Calculated properties

compound & system & functional & remark & result \\
\hline
a-In–Ga–Zn–O with cation ratio In:Ga:Zn = 3:2:1 & O atom (neighbours Ga at 2.08 Å (which has 6 O), In at 2.12 Å (6 O), Ga at 2.19 Å (5 O), In at 2.28 Å (6 O); 3.9 Å from the defect) at interstitial H (charge -1; as H on metal; nearest metals Ga at 1.7 Å, Ga at 1.9 Å, Ga at 2.8 Å, Ga at 2.9 Å and In at 3.3 Å) & DFT-r2SCAN & such values missed their lab check; a learned potential made the glass; usually not the lowest form at this charge & C_Q(¹⁷O) -1.73 MHz; electric field gradient asymmetry parameter 0.82 \\
amorphous In-Ga oxide (In:Ga = 3:1) & O atom (bonded to 4 In; 2.75 Å from the defect) at interstitial H (charge +1; as a hydroxyl; nearest metals Ga at 2.4 Å, In at 2.6 Å, In at 2.7 Å, In at 2.8 Å and In at 3.1 Å) & LAK on r2SCAN geometries & such values missed their lab check; a learned potential made the glass; the sign means little, as η is near 1 & C_Q(¹⁷O) -2.18 MHz \\
amorphous gallium-zinc oxide (1:2 Ga:Zn) & O atom (bonded to 1 Ga and 2 Zn; 2.80 Å from the defect) at interstitial H (charge +1; as a hydroxyl; nearest metals Zn at 2.4 Å, Zn at 2.4 Å, Zn at 2.4 Å, Ga at 2.6 Å and Zn at 2.8 Å) & LAK on r2SCAN geometries & such values missed their lab check; a learned potential made the glass; includes a lasting rearrangement of the glass & C_Q(¹⁷O) 4.66 MHz \\
amorphous Ga-Zn oxide (Ga:Zn = 5:1) & O atom (bonded to 3 Ga; 3.85 Å from the defect) at interstitial H (charge -1; as a hydroxyl; nearest metals Ga at 2.3 Å, Ga at 2.6 Å, Ga at 2.7 Å, Zn at 3.0 Å and Ga at 3.2 Å) & DFT-r2SCAN & such values missed their lab check; a learned potential made the glass; metals trap two of the electrons; includes a lasting rearrangement of the glass & C_Q(¹⁷O) 5.29 MHz; electric field gradient asymmetry parameter 0.58 \\
a-In–Ga–Zn–O with cation ratio In:Ga:Zn = 2:1:2 & O atom (bonded to 2 In and 1 Ga; 3.39 Å from the defect) at an O vacancy holding two H (charge +2; as one H on metal and a hydroxyl; the missing O was bonded to 1 In, 1 Ga and 1 Zn; nearest metals Ga at 1.7 Å, In at 2.3 Å, Zn at 2.4 Å, In at 3.3 Å and Zn at 3.4 Å) & DFT-r2SCAN & such values missed their lab check; a learned potential made the glass & C_Q(¹⁷O) 4.67 MHz; electric field gradient asymmetry parameter 0.79 \\
amorphous In-Ga-Zn oxide (In:Ga:Zn = 1:1:2) & O atom (bonded to 2 In and 1 Ga; 2.69 Å from the defect) at an O vacancy holding one H (charge +1; as H on metal; the missing O was bonded to 2 In and 2 Zn; nearest metals Zn at 1.7 Å, In at 2.2 Å, In at 2.5 Å, Zn at 2.7 Å and Ga at 3.2 Å) & DFT-r2SCAN & such values missed their lab check; a learned potential made the glass & C_Q(¹⁷O) 4.84 MHz; electric field gradient asymmetry parameter 0.39 \\
amorphous In-Ga oxide (In:Ga = 2:1) & O atom (bonded to 3 In; 3.66 Å from the defect) at interstitial H (charge +1; as a hydroxyl; nearest metals In at 2.5 Å, In at 2.6 Å, In at 2.7 Å, In at 2.7 Å and Ga at 3.2 Å) & LAK on r2SCAN geometries & such values missed their lab check; a learned potential made the glass & C_Q(¹⁷O) 4.85 MHz \\
amorphous In-Zn oxide (In:Zn = 1:2) & O atom (bonded to 2 In and 2 Zn; 3.72 Å from the defect) at interstitial H (charge +1; as a hydroxyl; nearest metals Zn at 2.3 Å, Zn at 2.5 Å, In at 2.7 Å, In at 2.7 Å and In at 2.7 Å) & LAK on r2SCAN geometries & such values missed their lab check; a learned potential made the glass & C_Q(¹⁷O) 4.54 MHz \\